Calculated properties

crystal	symmetry	functional	volume [Å³/atom]
tetragonal Ba₄AgZn	P4/mmm, #123	r²SCAN	44.0
Na2Rb2SSe	P4mm	HSE	33.4